HSE06 hybrid DFT gives Na₂Ba₂SeSF₂ (space group Imma) a ΔH_mix relative to BaNaSeF (P4/nmm) and BaNaSF (P4/nmm) of 2.959 meV atom⁻¹.

HSE06 hybrid DFT gives Na₄Ba₄Se₃SF₄ (space group I4mm) a ΔH_mix relative to BaNaSeF (P4/nmm) and BaNaSF (P4/nmm) of 2.181 meV atom⁻¹.